DFT results

Q: What does hybrid DFT (HSE06) give for cubic sodium manganese hydride Na3MnH6 (Fm-3m, No. 225)?
A: The calculated band gap is 2.49 eV.

Q: What does r2SCAN with spin–orbit coupling give for Mn$_{3}$Ni (P6$_{3}$/mmc, No. 194)?
A: The magnetic anisotropy constant is 0.60 MJ/m³, the magnetic anisotropy energy is 0.064 meV per magnetic atom, the magnetic anisotropy field is 1.9 T, the magnetic hardness parameter is 1.09 and the bound on the energy product is 126 kJ/m³.

Task: estimate the hybrid DFT (HSE06) result for substitutional nitrogen on the oxygen site neighboring substitutional strontium on the zirconium site (NO–SrZr) in m-zirconium oxide (remark: N_O–Sr_Zr(+5) may not be converged; the host may rearrange around Sr_Zr(+2)).
Answer: binding energy (positive if they attract) (Fermi level at the host's own trapped hole's level) 0.79 eV

Q: What does DFT (r2SCAN) give for AgIn$_{5}$Sn (C2/c, No. 15)?
A: The energy above hull is 84 meV/atom.

Q: What does HSE06 with spin–orbit coupling give for holes in AgCu$_{2}$SbSe$_{4}$ (I$\bar{4}$2m, No. 121)?
A: The Seebeck coefficient at 900 K (doping 1e+18 per cm³) is -71 μV/K, the Seebeck coefficient at 900 K (doping 1e+19 per cm³) is 162 μV/K, the Seebeck coefficient at 900 K (doping 1e+20 per cm³) is 278 μV/K and the Seebeck coefficient at 900 K (doping 1e+21 per cm³) is 134 μV/K.

Q: What does DFT (r2SCAN) give for thiospinel CuTi$_{2}$S$_{4}$ (Fd$\bar{3}$m, No. 227)?
A: The lowest plasmon is 20.59 eV.

Task: estimate the DD-RSH-CAM result for Sb on As's site in Ca6Sb2AsP (P21/c).
Answer: transition level above valence band (+2/+1) 0.07 eV, transition level below conduction band (+2/+1) 1.81 eV, transition level above valence band (+1/0) 0.13 eV and transition level below conduction band (+1/0) 1.75 eV

Q: What does DFT (r2SCAN) give for Sr$_{2}$Zn (C2/m, No. 12)?
A: The states at Fermi level is 0.89 per eV per atom and the unenhanced Sommerfeld coefficient is 6.27 mJ/(mol K²).

Task: estimate the DFT (r2SCAN) result for 193Ir Mössbauer spectroscopy of MgIrSn$_{4}$ (I4/mcm, No. 140).
Answer: quadrupole splitting (Ir) -0.46 mm/s, field gradient Vzz (Ir) -3.01 ×10²¹ V/m² and field gradient's asymmetry (Ir) 0.00

Q: What does DFT (r2SCAN) give for LiPb(CO$_{3}$)$_{2}$ (R$\bar{3}$, No. 148)?
A: The electron mass (in the ab plane) is 1.4 m_e.

Q: What does DFT (r2SCAN) give for 197Au Mössbauer spectroscopy of Zr$_{2}$AuIn (P4/mmm, No. 123)?
A: The quadrupole splitting (Au) is -1.90 mm/s, the field gradient Vzz (Au) is -18.0 ×10²¹ V/m² and the field gradient's asymmetry (Au) is 0.00.

Task: estimate the DFT (r2SCAN) result for CaIrPt (Imma, No. 74).
Answer: field gradient Vzz (Ir) -17.8 ×10²¹ V/m² and field gradient's asymmetry (Ir) 0.01

Q: What does DFT (r2SCAN) give for 193Ir Mössbauer spectroscopy of YIrF$_{7}$ (P2$_{1}$/c, No. 14)?
A: The quadrupole splitting (Ir) is -6.49 mm/s, the field gradient Vzz (Ir) is -42.0 ×10²¹ V/m² and the field gradient's asymmetry (Ir) is 0.07.

Q: What does DFT (r2SCAN) give for Ba$_{5}$Zn$_{2}$Sn (I4/mcm, No. 140)?
A: The mean Bader basin volume (Ba) is 36.8 Å³, the mean Bader basin volume (Zn) is 41.5 Å³ and the mean Bader basin volume (Sn) is 63.8 Å³.

Task: estimate the DFT (r2SCAN) result for Zr3FeRu2 (P4/mmm).
Answer: mean spins by Hirshfeld partitioning (Fe) 1.34 μB

Task: estimate the r2SCAN with spin–orbit coupling result for BaNi6P2 (P4/mmm).
Answer: magnetic anisotropy constant -0.30 MJ/m³ and magnetic anisotropy energy -0.25 meV per magnetic atom